DFT results

the (100) monoclinic RuIr surface in C2/m (17.5 Å thick film) was studied in LDA (remark: doubtful: it includes the strain energy of another functional's geometry), where its E_surf equals 2.9 J m⁻².
Within PBE, the (110) surface of Fe2CoPd in P4/mmm (5.8 Å film) is found to have an electronic density of states near the Fermi level (within about 0.2 eV) of 0.732 states/eV per atom, a near-E_F spin polarization of -56.46 % and a highest spin moment of any atom of 2.977 Bohr magnetons.
Within PBE, a sheet of BiSc2SbTe6 is found to have a lattice parameter a of 4.230 Å, a b-axis length of 7.525 Å, an average nearest-neighbor distance of 2.938 Å, a distance between the outermost atomic planes of 7.270 Å and a Sc–neighbour distance averaged over the 6 closest atoms of 2.972 Å.
Within LDA, the (110) surface of zinc-blende InSb in F-43m (9.1 Å film) is found to have an ionization energy of 4.7 eV. Experimentally, the (110) surface of InSb (F-43m) has an ionisation energy of 4.77 eV (single crystal, (110) face, 300 K, p-type, 5e14 cm-3, photoelectric emission).
Substitutional C on the N site (CN) in hexagonal tantalum nitride in P6_3/mmc (on 1 of 18 sublattice sites) was studied in r²SCAN, where its substitutional energy equals 1.1 eV.
the (11-20) rhombohedral AlBN2 surface in R3m (5.7 Å thick film) was studied in r²SCAN, where its ionization energy equals 5.5 eV.
A sheet of BiSbSe2Te in R3m (3 layers) was studied in PBE+D3(BJ), where its cleaving energy equals 0.4 J m⁻².
Within PBEsol, orthorhombic TaNbP2 in Pmm2 is found to have a lattice parameter a of 3.284 Å, a b-axis length of 3.323 Å and a unit-cell parameter c of 5.689 Å.